Formula & Case & Method & Remark & Total energy gain from adding 2 free F atoms, with the Fermi level at the top of the valence band of amorphous InGaZnO4 [eV] & Energy released on binding 2 free F atoms, for E_F at mid-gap of amorphous InGaZnO4 [eV] \\
\hline
O-deficient site (V_O) with 2 F added, close to the a-SiO2/a-InGaZnO4 interface & distance from interface 2 into the amorphous InGaZnO4: 3.1 Å & HSE06 & one site in one model; a lower structure may be missing; not checked against measurements & 4.33 & 6.96 \\